Calculated properties

LiRh in Pm-3m was studied in r²SCAN (remark: the magnetic order is undecided), where its magnetic moment equals 0.2 μB/atom.
Within r2SCAN+rVV10, Lu4CuTe8 in Pm is found to have a volume of 28 Å³/atom.
Within the Bethe-Salpeter equation (on r2SCAN's bands), KTa(BO3)2 in R-3 (gap: G0W0) is found to have a binding energy of the lowest singlet exciton by the Bethe-Salpeter equation of 1.320 eV, a height of the first bright exciton above the lowest singlet of 534 meV, a separation of the lowest singlet from the first that isn't dark of 534 meV, a total oscillator strength of the first bright exciton of 0.25 per nm³, a best-polarised oscillator strength of the first bright exciton of 0.4 per nm³ and a height of the lowest singlet exciton above the lowest triplet of 81.6 meV.
Within r²SCAN, SrPbS2 in P4/mmm (remark: without LO-TO splitting) is found to have a highest zone-center phonon of 211 cm-1.